{"formula": "α-quartz SiO2", "sg": "#154", "case": "Zr_Si–Zr_Si complex, total magnetic moment 0 μB for q = 0 and 1 μB for q = -1, metastable configuration at q = -1", "xc": "DD-r2SCAN", "remark": "the same atoms are lower as another defect; the pair isn't bound at some charges; one vibration describes it poorly; such barriers missed their lab check, and real ones can be far lower", "ΔEb for electron capture, q = 0 (classical, from potential energy curves along the configuration coordinate) [eV]": 0.00, "Marcus-theory energy barrier to electron capture, initial charge 0 [eV]": 0.00}
{"formula": "HF attack, with H3O⁺, on the Si-Si bond of SiHF-Si in water, at an edge site of a ten-atom Si cluster capped with H that models a Si(100) surface", "case": "reactants plus 3 explicit H2O, preformed etchant complex conc. 1 M, associative mechanism", "xc": "ωB97M-V/C-PCM//B3LYP-D4", "remark": "this method missed its lab check; B3LYP-D4 and ωB97M-V disagree, so the saddle may be misplaced", "free energy of activation ΔG_act (25 °C, max. rise from reactants or any prior minimum) [kJ mol⁻¹]": 121.9, "log10 of the reaction rate per bond in 1/s from the Eyring equation at 25 °C with the preassociated etchant complex at 1 M": -8.6}
{"formula": "zincblende ZnSe", "sg": "#216", "case": "Al_Zn–V_Zn complex, charge -1, Cs symmetry, atom: the defect's Al, with 4 Se as neighbours", "xc": "r²SCAN", "Einstein frequency along the stiffest axis (all other atoms fixed) [cm⁻¹]": 350, "Einstein wavenumber along the intermediate principal axis (all other atoms fixed) [cm⁻¹]": 308, "Einstein wavenumber along the softest principal axis (all other atoms fixed) [cm⁻¹]": 307}
{"formula": "bare MgO(100) modified by 2:1 F-for-O replacement (11.4/nm²)", "case": "recoil ejection of MgF4 from the surface, outward normal recoil on the MgF4 moiety as a whole, bridging ligands shared with neighbours included, surface coordination 1 Mg-F/7 F-Mg, Mg 0.45 Å down from the highest atom, 1.41 nm² surface cell, 0 K", "xc": "RPBE on r2SCAN geometries", "remark": "not checked against measurements; may be of another electronic state than r2SCAN's", "unrelaxed binding energy of MgF4 (cost of removal as a neutral unit, all atoms fixed) [eV]": 15.98}
{"formula": "AlN", "sg": "#186", "case": "(10-10) cleavage with Sn replacing Al atoms at the fracture plane, wurtzite-type, 1 Sn per 4 planar primitive cells (1.62 at./nm²), electrically neutral cell, fracture through the 1.79 Å gap between atomic planes, Al and N in the outermost layer of each face", "xc": "r²SCAN", "remark": "not checked against measurements; may depend on the slab's thickness", "E_seg per Sn atom (bulk → relaxed cleavage surface, negative values weaken cohesion) [eV]": -3.32, "relative change in relaxed W_sep vs. the pure crystal [%]": -17.8, "Griffith work of fracture after relaxation (both fracture surfaces together) [J m-2]": 3.98}
{"formula": "hydroxylated (-111) surface of monoclinic HfO2 with 2.3 terminal and 2.3 bridging OH groups per nm²", "case": "O atom (bonded to C; one of 3 alike) of intact adsorbed dicobalt hexacarbonyl tert-butylacetylene, coverage 0.76 × 10¹⁴ cm⁻²", "xc": "r2SCAN on r2SCAN+rVV10 geometries", "remark": "less sure, as electrons probably drifted into a level that the hole pulls down", "final-state Bader charge of O, including the core-hole charge [e]": -0.69, "Bader electron gain ΔN of the adsorbate in response to core ionization (overestimates the transferred charge)": 0.12}
{"formula": "amorphous In-Ga oxide (In:Ga = 1:2)", "case": "O atom (bonded to 2 In and 2 Ga at 1.93 to 2.32 Å) (the higher in coupling of 2 such), defect-free, quenched sample 4", "xc": "HSE06 on r2SCAN geometries", "remark": "such values missed their lab check; a learned potential made the glass", "NQCC C_Q for ¹⁷O [MHz]": 2.52}
{"formula": "a-InGaZnO (In:Ga:Zn = 5:1:6)", "case": "H atom (neighbours In at 1.88 Å (which has 4 O), In at 2.01 Å (5 O), In at 2.15 Å (5 O); nearest O at 2.45 and 2.54 Å) at an O vacancy with one H 3.5 Å away (charge 0; as H on metal; the missing O was bonded to 3 In; the metals nearest to the vacant site are In at 2.0 Å, In at 2.3 Å, In at 2.5 Å, In at 2.8 Å and Zn at 3.4 Å)", "xc": "HSE06 on r2SCAN geometries", "remark": "a learned potential made the glass; it may ionize in a larger cell; this form is never the stable one in HSE06", "Ns↑ − Ns↓ in the atom's PAW sphere [electrons]": 0.005}
{"formula": "monoclinic ZrO2", "sg": "P21/c", "case": "Cl on O's site next to F on O's site, charge -1, spin 1/2, on the O site with 3 Zr at a mean 2.09 Å and the O site with 3 Zr at a mean 2.09 Å, about C1 symmetry, nucleus: Cl with 4 Zr at 2.41 to 3.04 Å, 1 F at 2.64 Å and 3 O at 2.64 to 2.76 Å, part of the defect, 2.49 Å from the atom with the most spin", "xc": "PBEsol on HSE06 geometries", "remark": "this charge is never the stable one; the isotropic part lacks core polarization; in a test radical the isotropic part was over 25% off the all-electron value", "Fermi contact term for ³⁵Cl [MHz]": -1.19, "³⁵Cl dipolar hyperfine constant T (A∥ = a_iso + 2T) [MHz]": 0.44}
{"formula": "otherwise H-covered Ge(001)-2×1", "case": "reaction SiH2CH3* + H* → SiH2* + CH4(g) (elimination from an adsorbed fragment; the group's CH3 leaves with the other site's H) at neighbouring atoms of two dimers in one row (Ge-SiH2CH3 and Ge-H), 2.56 nm² cell", "xc": "transition-state theory on HSE06-D3(BJ)//r2SCAN+rVV10", "remark": "not checked against measurements; a lower path may exist; a spin crossing wasn't calculated; a state with two lone dangling bonds may have a lower, spin-polarized form", "lg(k/s⁻¹) at 300 °C": -8.8, "lg(k/s⁻¹) at 400 °C": -5.6, "lg(k/s⁻¹) at 500 °C": -3.3}
{"formula": "indium-doped GaN, hexagonal BN-like polymorph with planarity enforced, 8.33% cation-site doping", "case": "-1% biaxial strain relative to the wurtzite phase's (0001) plane, one Ga44In4N48 SQS cell", "xc": "r²SCAN", "remark": "not checked against measurements", "total energy difference with respect to the wurtzite-phase film [meV per formula unit]": 604.2}
{"formula": "a-InGaZnO (In:Ga:Zn = 2:1:3)", "case": "Zn atom (bonded to 3 O; to 4 O without the defect; 2.73 Å from the defect) at interstitial H (charge -1; as a hydroxyl; nearest metals Zn at 2.5 Å, In at 2.7 Å, Zn at 2.7 Å, Zn at 2.8 Å and In at 3.1 Å)", "xc": "r²SCAN", "remark": "such values missed their lab check; a learned potential made the glass; metals trap two of the electrons, and in HSE06 such forms are almost never as stable as charge +1; includes a lasting rearrangement of the glass", "⁶⁷Zn NQCC (C_Q) [MHz]": 50.2, "electric field gradient asymmetry parameter": 0.32}